RPBE on r2SCAN+rVV10 geometries predicts that the short-circuited TiN(111)/wz-Al0.67Sc0.33N(0001)/TiN(111) heterostructure with each electrode terminated by its Ti plane (8 cation planes thick, ordered alloy with zigzag chains of the rarer cation, at +2% biaxial strain, rock-salt TiN strained to fit the film, abrupt single-domain model) (remark: the same calculation in r2SCAN+rVV10 missed its lab check; includes any change in the interface's bonding) has a change in electron Schottky barrier height on polarization reversal (P away from minus toward the electrode) of -0.97 eV.

PBEsol on r2SCAN+rVV10 geometries predicts that a shorted capacitor of tetragonal (P4mm) PbTiO3 (001) between IrO2-ended SrIrO3(001) electrodes (17 cation planes thick, ending in PbO, cubic perovskite SrIrO3 strained to fit the film, abrupt single-domain model) (remark: the same calculation in r2SCAN+rVV10 missed its lab check; a band edge is near the Fermi level in r2SCAN+rVV10, so carriers may spill into the film; includes any change in the interface's bonding) has a change in electron Schottky barrier height on polarization reversal (P away from minus toward the electrode) of 0.97 eV.

RPBE on r2SCAN+rVV10 geometries gives the short-circuited TiC(111)/wz-AlN(0001)/TiC(111) heterostructure with each electrode terminated by its Ti plane (single-domain film of 8 cation layers, sharp interfaces, rocksalt TiC electrodes strained to the film lattice) (remark: the same calculation in r2SCAN+rVV10 missed its lab check; includes any change in the interface's bonding) a change in electron Schottky barrier height on polarization reversal (P away from minus toward the electrode) of -0.76 eV.

RPBE on r2SCAN+rVV10 geometries gives a shorted capacitor of wurtzite ZnO (0001) between Pd(111) electrodes (8 cation planes thick, fcc Pd strained to fit the film, abrupt single-domain model) (remark: the same calculation in r2SCAN+rVV10 missed its lab check; sensitive to spin; a band edge is near the Fermi level in r2SCAN+rVV10, so carriers may spill into the film; includes any change in the interface's bonding) a change in electron Schottky barrier height on polarization reversal (P away from minus toward the electrode) of -0.14 eV.

RPBE on r2SCAN+rVV10 geometries predicts that a shorted capacitor of wurtzite Al0.67Sc0.33N (0001) between C-ended TiC(111) electrodes (8 cation planes thick, ordered alloy with zigzag chains of the rarer cation, rock-salt TiC strained to fit the film, single domain) (remark: the same calculation in r2SCAN+rVV10 missed its lab check; the electrode is strained by up to 7.1%; an electrode reconstructed; an interface reacted; a band edge is near the Fermi level in r2SCAN+rVV10, so carriers may spill into the film; includes any change in the interface's bonding) has a change in electron Schottky barrier height on polarization reversal (P away from minus toward the electrode) of 1.41 eV.

LDA on r2SCAN+rVV10 geometries gives a shorted capacitor of polar (Pca21) HfO2 (111) between Mo-ended MoN(0001) electrodes (6 cation planes thick, NiAs-type MoN strained to fit the film, abrupt single-domain model, polarization counted from cubic fluorite) (remark: the same calculation in r2SCAN+rVV10 missed its lab check; the electrode is strained by up to 5.9%; includes any change in the interface's bonding) a change in electron Schottky barrier height on polarization reversal (P away from minus toward the electrode) of 0.10 eV.

r2SCAN+rVV10 gives a shorted capacitor of wurtzite AlN (0001) between NiO2-ended LaNiO3(001) electrodes (8 cation planes thick, cubic perovskite LaNiO3 strained to fit the film, single domain) (remark: this method missed its lab check; an electrode reconstructed; an interface reacted; sensitive to spin; includes any change in the interface's bonding) a change in electron Schottky barrier height on polarization reversal (P away from minus toward the electrode) of -0.13 eV, a Φ_n(P away from electrode) − Φ_n(P toward electrode), scaled to a thick film of -0.13 eV and a screening length λ_eff of -0.004 Å.

LDA on r2SCAN+rVV10 geometries gives a ferroelectric Pca2_1 Hf0.5Zr0.5O2(001) film sandwiched between W(110) electrodes under short-circuit conditions (8 cation planes thick, ordered alloy, bcc W strained to fit the film, abrupt single-domain model, polarization counted from cubic fluorite, with 1/2 H added for each outermost cation at its top interface, at the bottom electrode) (remark: the same calculation in r2SCAN+rVV10 missed its lab check; includes any change in the interface's bonding) a change in electron Schottky barrier height on polarization reversal (P away from minus toward the electrode) of -0.26 eV.

r2SCAN+rVV10 predicts that a ferroelectric Pca2_1 Hf0.5Zr0.5O2(001) film sandwiched between Mo(110) electrodes under short-circuit conditions (8 cation planes thick, ordered alloy, bcc Mo strained to fit the film, abrupt single-domain model, polarization counted from cubic fluorite, with 1/2 F added for each outermost cation at its top interface, at the top electrode) (remark: this method missed its lab check; includes any change in the interface's bonding) has a change in electron Schottky barrier height on polarization reversal (P away from minus toward the electrode) of -0.35 eV, a Φ_n(P away from electrode) − Φ_n(P toward electrode), scaled to a thick film of -0.33 eV and a screening length λ_eff of -0.027 Å.

PBEsol with a finer k-mesh on r2SCAN+rVV10 geometries predicts that a short-circuited Pt(111)/wurtzite Al0.67Sc0.33N(0001)/Pt(111) capacitor (8 cation planes thick, ordered alloy with zigzag chains of the rarer cation, fcc Pt strained to fit the film, abrupt single-domain model, with 1/3 H added for each outermost cation at its top interface, at the bottom electrode) (remark: the same calculation in r2SCAN+rVV10 missed its lab check; includes any change in the interface's bonding) has a change in electron Schottky barrier height on polarization reversal (P away from minus toward the electrode) of -0.29 eV.

TASK on r2SCAN+rVV10 geometries gives a shorted capacitor of polar (Pca21) Hf0.5Zr0.5O2 (001) between W-ended WN(0001) electrodes (8 cation planes thick, ordered alloy, NiAs-type WN strained to fit the film, abrupt single-domain model, polarization counted from cubic fluorite) (remark: the same calculation in r2SCAN+rVV10 missed its lab check; the electrode is strained by up to 7.2%; includes any change in the interface's bonding) a change in electron Schottky barrier height on polarization reversal (P away from minus toward the electrode) of 0.05 eV.

PBEsol on r2SCAN+rVV10 geometries gives a slab of hexagonal wurtzite AlN(0001) in contact on both sides with the Mo-terminated surface of short-circuited MoN(0001) electrodes (8-cation-layer film, MoN electrodes (NiAs structure) strained to the film's lattice, monodomain, sharp interfaces) (remark: the same calculation in r2SCAN+rVV10 missed its lab check; includes any change in the interface's bonding) a change in electron Schottky barrier height on polarization reversal (P away from minus toward the electrode) of -0.62 eV.

LDA on r2SCAN+rVV10 geometries predicts that a shorted capacitor of wurtzite AlN (0001) between N-ended WN(0001) electrodes (8 cation planes thick, NiAs-type WN strained to fit the film, abrupt single-domain model) (remark: the same calculation in r2SCAN+rVV10 missed its lab check; an electrode reconstructed; sensitive to spin; includes any change in the interface's bonding) has a change in electron Schottky barrier height on polarization reversal (P away from minus toward the electrode) of -0.08 eV.

PBEsol on r2SCAN+rVV10 geometries gives a short-circuited Ag(001)/PbZr0.5Ti0.5O3(001)/Ag(001) capacitor with a tetragonal P4mm film (17 cation planes thick, ending in (Zr,Ti)O2, ordered alloy, fcc Ag strained to fit the film, abrupt single-domain model) (remark: the same calculation in r2SCAN+rVV10 missed its lab check; sensitive to the k-mesh; a band edge is near the Fermi level in r2SCAN+rVV10, so carriers may spill into the film; includes any change in the interface's bonding) a change in electron Schottky barrier height on polarization reversal (P away from minus toward the electrode) of 1.51 eV.

PBEsol on r2SCAN+rVV10 geometries gives a short-circuited Al(111)/wurtzite Al0.67Sc0.33N(0001)/Al(111) capacitor (8 cation planes thick, ordered alloy with zigzag chains of the rarer cation, fcc Al strained to fit the film, abrupt single-domain model, with 1/3 N removed and 1/3 O added for each outermost cation at its top interface, at the bottom electrode) (remark: the same calculation in r2SCAN+rVV10 missed its lab check; an electrode reconstructed; a band edge may be pinned at the Fermi level; includes any change in the interface's bonding) a change in electron Schottky barrier height on polarization reversal (P away from minus toward the electrode) of -0.16 eV.

TASK on r2SCAN+rVV10 geometries gives a short-circuited SrMoO3/KNbO3/SrMoO3 (001) capacitor with a tetragonal P4mm film and SrO-terminated electrodes (single-domain NbO2-terminated slab, 17 cation layers thick, cubic perovskite SrMoO3 constrained to the slab's in-plane lattice, abrupt contacts) (remark: the same calculation in r2SCAN+rVV10 missed its lab check; sensitive to the k-mesh; carriers spilled into the film in r2SCAN+rVV10, so barriers and fields reflect a pinned band edge, not the interface; rough, as the potential in the film isn't linear; includes any change in the interface's bonding) a change in electron Schottky barrier height on polarization reversal (P away from minus toward the electrode) of -0.02 eV.